Crystal & System & Method & Remark & Segregation energy from an interstitial site in bulk NiSi2 (negative if bound) (most stable site) [eV] \\
\hline
interstitial C at the Si-terminated NiSi$_2$(111)/N-terminated TiN(111) coincidence interface & one solute atom per 0.88 nm², matched at 7:12 surface cells, rotated by 10.9°, TiN strained by -2.8% and -2.8% & DFT-PBEsol & not checked against measurements; an idealized interface, with no sites tried inside the TiN & -2.42 \\